Calculated properties

SnBa2Ge [P21/m], neutral missing Ba atom (next to 8 Ba, 3 Ge and 4 Sn), 32-atom cell, from the pure elements by BEEF-vdW (remark: doubtful: it includes the strain energy of another functional's geometry) => ΔE_f 1.92 eV
SnAl5Sr2Ba3 [P-6m2], neutral Ba-on-Sr antisite, 33-atom cell, from the pure elements by SevenNet-0 (machine-learned potential) => ΔE_f -0.04 eV
Zr5HfN6 [P-6m2], neutral missing Hf atom, 48-atom cell, from the pure elements by r2SCAN+SOC (remark: doubtful: it includes the strain energy of another functional's geometry) => ΔE_f 4.10 eV
Pt5SSe4Te5 [P3m1], neutral missing Se atom (site 2 of 4), 45-atom cell, from the pure elements by r2SCAN (remark: doubtful: it includes the strain energy of another functional's geometry) => ΔE_f 1.08 eV
SnAl3Ni4RuLa6 [P-6m2], neutral Ru-on-Al antisite, 30-atom cell, from the pure elements by HSE06 (remark: doubtful: it includes the strain energy of another functional's geometry) => ΔE_f 1.16 eV
CrMn4O8 [C2/m], neutral Cr-on-Mn antisite (site 1 of 3), 26-atom cell, from the pure elements by r2SCAN (remark: not the ground state) => ΔE_f -0.76 eV
Pd2Ca3As4 [C2/m], neutral missing Ca atom (site 1 of 2), 36-atom cell, from the pure elements by PBEsol (remark: doubtful) => ΔE_f 3.42 eV
PbPdF4 [I4/mcm], neutral Pd interstitial, 24-atom cell, from the pure elements by optB88-vdW (remark: doubtful: it includes the strain energy of another functional's geometry) => ΔE_f 2.29 eV
Ga2PtIrBa [P4/nmm], neutral Ga-on-Ir antisite, 30-atom cell, from the pure elements by r2SCAN+SOC (remark: doubtful: it includes the strain energy of another functional's geometry) => ΔE_f 0.62 eV
Hf5TiC2N4 [P-3m1], neutral Ti-on-Hf antisite (site 2 of 3), 36-atom cell, from the pure elements by SG4 (remark: doubtful: it includes the strain energy of another functional's geometry) => ΔE_f 0.42 eV
Hg3Cd2Te5 [Cm], neutral Cd-on-Hg antisite (site 2 of 2), 30-atom cell, from the pure elements by TM (remark: doubtful: it includes the strain energy of another functional's geometry) => ΔE_f -0.54 eV
In5NP2As2 [Cm], neutral In self-interstitial, 30-atom cell, from the pure elements by PBEsol => ΔE_f 2.03 eV
Pb4SSe2Te [P2/m], neutral Pb-on-Te antisite, 32-atom cell, from the pure elements by HSE06 (remark: doubtful: it includes the strain energy of another functional's geometry) => ΔE_f 2.81 eV
Mo4Hf2CN5 [C2], neutral missing Hf atom, 36-atom cell, from the pure elements by HSE06 (remark: doubtful: it includes the strain energy of another functional's geometry) => ΔE_f 4.29 eV
Al2Ga6As7Sb [Pmm2], neutral missing Ga atom (site 3 of 3), 32-atom cell, from the pure elements by HSE06 (remark: doubtful: it includes the strain energy of another functional's geometry) => ΔE_f 3.75 eV
RuMo4Ti3N8 [Cm], neutral missing N atom (site 3 of 8), 32-atom cell, from the pure elements by PET-OMat-S (machine-learned potential) => ΔE_f 1.88 eV
MgZnGa4O8 [C2/m], neutral Ga vacancy (4-fold site), 28-atom cell, from the pure elements by SevenNet-0 (machine-learned potential) => ΔE_f 8.80 eV
PtTi2ScN [I4/mcm], neutral missing Ti atom, 30-atom cell, from the pure elements by HSE06 (remark: doubtful: it includes the strain energy of another functional's geometry) => ΔE_f 3.90 eV
Ti2HfMgO7 [C2], neutral missing O atom (site 3 of 4), 33-atom cell, from the pure elements by PBEsol => ΔE_f 5.97 eV
NpAsSe [P4/nmm], neutral missing Np atom, 24-atom cell, from the pure elements by SOGGA (remark: doubtful: it includes the strain energy of another functional's geometry) => ΔE_f 2.48 eV
Pt4SSe4Te3 [Cm], neutral missing Se atom (site 4 of 4), 24-atom cell, from the pure elements by rVV10 (remark: doubtful: it relaxed to a cell whose proportions differ from the given one's by over 8%) => ΔE_f 1.60 eV
BaAu3Bi3 [P63/m], neutral Bi vacancy, 28-atom cell, from the pure elements by PBEsol => ΔE_f 1.17 eV
Al7As2Sb5 [Cm], neutral missing Al atom (site 7 of 7), 42-atom cell, from the pure elements by SevenNet-0 (machine-learned potential) => ΔE_f 1.18 eV
TlBaO6I [P312], neutral O self-interstitial, 27-atom cell, from the pure elements by PBEsol => ΔE_f 1.25 eV
AlGa2Ca5 [Fmmm], neutral missing Ca atom (14-fold site), 32-atom cell, from the pure elements by r2SCAN+SOC (remark: doubtful: it includes the strain energy of another functional's geometry) => ΔE_f 1.48 eV
MoW4Nb2Ta [Pmmm], neutral missing Mo atom, 32-atom cell, from the pure elements by r2SCAN => ΔE_f 3.75 eV
ZnPdF4 [I-4], neutral F self-interstitial, 24-atom cell, from the pure elements by HSE06 (remark: doubtful: it includes the strain energy of another functional's geometry) => ΔE_f -0.65 eV
TiCoAl [I4mm], neutral Al vacancy, 27-atom cell, from the pure elements by r2SCAN => ΔE_f 2.97 eV
In4N3P [P3m1], neutral missing In atom (site 2 of 4), 32-atom cell, from the pure elements by PET-MAD-S 1.6 (machine-learned potential) => ΔE_f 5.66 eV
RhSn4 [C2/m], neutral Sn vacancy, 30-atom cell, Rh-rich by r2SCAN (remark: doubtful: the cell, or its vacuum, may be too small for this result) => ΔE_f 0.72 eV
AuPt9Nb2 [P4/mmm], neutral missing Nb atom, 24-atom cell, from the pure elements by r2SCAN => ΔE_f 3.60 eV
Mo5V4 [C2/m], neutral missing Mo atom (site 2 of 3), 36-atom cell, V-rich by r2SCAN => ΔE_f 3.68 eV